Calculated properties

NiAs-type VP [P63/mmc]; r²SCAN; 58.4 nm reflectivity calculated with time-dependent DFT: 37.7 %; 30.4 nm reflectivity calculated with time-dependent DFT: 0.09 %; absorption length at 58.4 nm (TDDFT): 12.5 nm; absorption length at 30.4 nm (TDDFT): 43.3 nm
Li$_2$Si$_3$Th$_2$ [Cmcm]; DFT-LDA; 58.4 nm reflectivity calculated with time-dependent DFT: 2.3 %; 30.4 nm reflectivity calculated with time-dependent DFT: 0.65 %; absorption length at 58.4 nm (TDDFT): 20.4 nm; absorption length at 30.4 nm (TDDFT): 41.7 nm
LiAlSiS4 [Pc]; r²SCAN; 58.4 nm reflectivity calculated with time-dependent DFT: 8.8 %; 30.4 nm reflectivity calculated with time-dependent DFT: 0.20 %; absorption length at 58.4 nm (TDDFT): 21.9 nm; absorption length at 30.4 nm (TDDFT): 391.6 nm
Si3BC3N [R3m]; r²SCAN; 58.4 nm reflectivity calculated with time-dependent DFT: 36.1 %; 30.4 nm reflectivity calculated with time-dependent DFT: 0.97 %; absorption length at 58.4 nm (TDDFT): 7.8 nm; absorption length at 30.4 nm (TDDFT): 39.8 nm